Crystal  Symmetry  Case  measured  Theory  Remark  Result
n = 2 Ruddlesden–Popper O7Sr3Ti2  -  Va_Ti^{×} defect, simulation box of 24 atoms  -  PBE  -  net spin magnetisation per cell 4 μ_B; highest spin magnetic moment among all atomic sites 0.621 μ_B
ScSi4V  F222  (110) surface, 8.3 Å thick layer  -  PBEsol  -  surface energy γ 2.02 J/m²
NiPd3  C2/c  (001) surface, 6.6 Å thick layer  -  vdW-DF-cx  -  density of states within about 0.2 eV of the Fermi energy 1.819 states/eV per atom; spin polarisation near the Fermi level -66.46 %; highest spin magnetic moment among all atomic sites 0.990 μ_B
PdPtSi  P31m  Va_Pd^{×} defect, 27-atom cell, μi = μi(pure element)  -  PET-OMat-S (machine-learned potential)  -  formation energy 1.28 eV
CdMgTe3Zn  P63mc  -  -  HSE06@PBE  -  calculated direct band gap 1.799 eV
Mo6PtAl  Pm-3  Si substituting for Al, 1 in 4  -  PET-OMAD-S (machine-learned potential)  -  substitution energy E_sub -0.51 eV
Sr2CuO2Br2  I4/mmm  Te substituting for Br, 1 in 10  -  PBE+D3(BJ)  -  density of states within about 0.4 eV of the Fermi energy 0.225 states/eV per atom
ordered Ta0.25Nb0.75P  C2  -  -  PET-MAD-S 1.6+D3(BJ) (machine-learned potential)  -  Hill-averaged shear modulus GH 101.1 GPa; aggregate Young's modulus Y (VRH) 253.9 GPa; max. Γ phonon freq. (computed cell) 385.4 1/cm; formation energy referenced to the I41md phases of NbP and TaP -0.705 meV atom⁻¹
ORb2  R-3m  (10-11) surface, 18.2 Å thick layer  -  HSE06@PBE  -  ionization energy 2.90 eV
PbSe3Zr  Cm  -  -  rev-vdW-DF2  -  a 6.696 angstrom; cell length b 3.868 angstrom; unit cell dimension c 10.72 angstrom; theoretical density 6.546 g/cm3; ⟨dNN⟩ 2.742 angstrom; Se–neighbour distance averaged over the 3 closest atoms 2.743 angstrom
AlAs3Ga2  P3m1  (11-20) surface, 4.1 Å thick layer  -  PBE  -  ionization energy 5.38 eV
hcp Hf  P63/mmc  Ta substituting for Hf, 1 in 36  -  PBEsol  -  a 3.147 angstrom; unit cell dimension c 4.994 angstrom; mean dopant–neighbour distance over the 12 closest atoms 3.091 angstrom; relative change in volume per atom -0.504 %
ordered Ta0.5Nb0.5P  Imm2  -  -  PBEsol  -  calculated energy gap between occupied and unoccupied states 0.000 eV
KNaF2  R-3m  (11-20) surface, 3.5 Å film  -  PBEsol  -  calculated direct band gap 5.039 eV
In4As3P  P-43m  Si substituting for As, 1 in 12  -  PBE  -  a 6.111 angstrom; mean dopant–neighbour distance over the 4 closest atoms 2.589 angstrom; relative change in volume per atom -0.278 %
MgO2Sn  P21/m  Va_O^{×} defect (next to 3 Mg and 1 Sn), 32-atom cell, μi = μi(pure element)  -  r²SCAN  -  formation energy 5.59 eV
ordered Cd0.5Zn0.5Al2O4  F-43m  Li_i^{×} defect, 28-atom cell, μi = μi(pure element)  -  PBE  -  formation energy 2.14 eV
Si  -  Va_Si^{×} defect, 32-atom cell, μi = μi(pure element)  Si (Fd-3m): vacancy formation energy 3.6 eV (EPR)  r²SCAN  doubtful: it includes the strain energy of another functional's geometry  formation energy 4.15 eV
Hf2ZrSe6  C2/m  sheet, 2 layers  -  PBE+D3(BJ)  -  ionization energy 5.46 eV
MoSe8TaW2  Pmm2  Bi_Se defect (next to 1 Mo and 2 W), sublattice concentration 1/16  -  PBE+D3(BJ)  -  a 3.311 angstrom; cell length b 12.86 angstrom; unit cell dimension c 5.759 angstrom; mean dopant–neighbour distance over the 3 closest atoms 2.899 angstrom; relative change in volume per atom 1.518 %
Ru2Pt  Immm  (010) surface, 9.6 Å film  -  BLYP  -  workfunction 4.51 eV
δ-GaSe  P63mc  sheet, 4 layers  -  revPBE+D3(BJ)  -  CBM effective mass 0.14 m0
RhCu2  I4/mmm  (001) surface, 21.8 Å film  -  PET-MAD-S 1.6 (machine-learned potential)  -  surface energy γ 1.82 J/m²
6H-CdI2  P3m1  two-dimensional crystal, 3 layers thick  bulk CdI2 (phase not stated): band gap 3.1 eV (bulk)  HSE06  -  calculated electronic band gap 3.28 eV